Simulation summary

tetragonal Ca1 Ru1 Si1 in P4/nmm, #129
functional: DFT-r2SCAN
density: 4.68 g/cm³
formation energy with respect to competing phases: -66 meV/atom
atomisation energy per atom: 5.07 eV per atom
density of states at the Fermi level: 0.32 per eV per atom

monoclinic Gd8 Ir1 O32 Ta7 in C2, #5
functional: DFT-r2SCAN
density: 8.84 g/cm³
formation energy with respect to competing phases: 18 meV/atom
atomisation energy per atom: 7.19 eV per atom